Q: What does DFT-LDA give for cubic ordered Sn$_{0.375}$Ge$_{0.625}$ in P$\bar{4}$3m (in the Sn$_3$Si$_5$ lattice)?
A: The density of states at the Fermi level is 0.018 states/eV per atom.